r2SCAN+rVV10//rev-vdW-DF2 run on Ti(CH3)Cp2 adsorbed on Si/Ti-terminated Ti5Si3(0001) (remark: the same calculation in rev-vdW-DF2 missed its lab check; run without spin, with rev-vdW-DF2's change with spin added; the program warned about an electronic state; an adsorbate's ring lies on the surface, and has nearly left its metal; some starts fell apart, so it may be short-lived) finished: formation energy (reference species: Ti(s), CH4(g), H2(g)) = 8.51 eV
r2SCAN+rVV10 run on hydroxylated α-Al2O3(0001) with a bridging OH density of 15.3 nm⁻², band of the bend of OH bonded to two Al (the highest in wavenumber of 4 such; one mode per cell) at the reacting site before the step Ru(chd)(CO)3 → Ru(chd)(CO)2* + CO (chd = 1,3-cyclohexadiene), 1.4 nm² per periodic cell (remark: not checked against measurements) finished: per-cell infrared absorption intensity for light polarized normal to the surface = 13 km/mol